First-principles data

VMo₂TaS₈ in No. 25 by PBEsol+DMFT → max. long-lived d moment (PM state) 0.273 μ_B, max. d-shell μ_inst 1.796 μ_B, effective mass enhancement 1.157
MoPt2-type VPt₂, +2% equibiaxial strain in (001) by PBEsol+DMFT → max. long-lived d moment (PM state) 0.368 μ_B, max. d-shell μ_inst 1.940 μ_B, effective mass enhancement 1.308
LaRh₂In₃ in No. 191 by PBEsol+DMFT → max. long-lived d moment (PM state) 0.077 μ_B, max. d-shell μ_inst 1.153 μ_B, effective mass enhancement 1.068
SrRuIrAs2 in I-4m2 by PBEsol+DMFT → max. long-lived d moment (PM state) 0.041 μ_B, max. d-shell μ_inst 1.448 μ_B, effective mass enhancement 1.045
Hf₂VC₂ in No. 166 by PBEsol+DMFT → max. long-lived d moment (PM state) 0.102 μ_B, max. d-shell μ_inst 1.759 μ_B, effective mass enhancement 1.060
Y₂Ni₂Te in No. 187 by PBEsol+DMFT → max. long-lived d moment (PM state) 0.112 μ_B, max. d-shell μ_inst 1.010 μ_B, effective mass enhancement 1.227
TiRh4Zn2Al in P4/mmm by PBEsol+DMFT → max. long-lived d moment (PM state) 0.052 μ_B, max. d-shell μ_inst 1.528 μ_B, effective mass enhancement 1.109
NbAl in No. 11 by PBEsol+DMFT → max. long-lived d moment (PM state) 0.135 μ_B, max. d-shell μ_inst 1.731 μ_B, effective mass enhancement 1.101